Simulation summary

Li3TiAl2O6 (space group C2/m)
functional: PET-OMat-S (machine-learned potential)
lowest optical phonon at the zone centre (negative if imaginary): 176.5 cm⁻¹

CrBSnO$_5$ (space group P3$_1$21)
functional: PBE+U
largest spin moment on one atom: 1.140 μB